DFT results

r2SCAN run on YCo2Al10 (space group Cmcm) finished: ε″ (interband, 3 eV) = 23, ε″ (interband, 5 eV) = 8.7
r2SCAN+rVV10 run on CuTe (space group P-3m1) finished: ε″ (interband, 0.5 eV) = 18, ε″ (interband, 0.75 eV) = 26, ε″ (interband, 1 eV) = 18, ε″ (interband, 1.25 eV) = 15, ε″ (interband, 1.5 eV) = 11, ε″ (interband, 2 eV) = 3.9
r2SCAN run on Sm2Al3Ge4 (space group Cmce) finished: ε″ (interband, 0.5 eV) = 45, ε″ (interband, 0.75 eV) = 38, ε″ (interband, 1 eV) = 43, ε″ (interband, 1.25 eV) = 44, ε″ (interband, 1.5 eV) = 42, ε″ (interband, 2 eV) = 34
r2SCAN run on Zn6GaAl12 (space group R-3) finished: ε″ (interband, 0.5 eV) = 178, ε″ (interband, 0.75 eV) = 52, ε″ (interband, 1 eV) = 23, ε″ (interband, 1.25 eV) = 15, ε″ (interband, 1.5 eV) = 17, ε″ (interband, 2 eV) = 37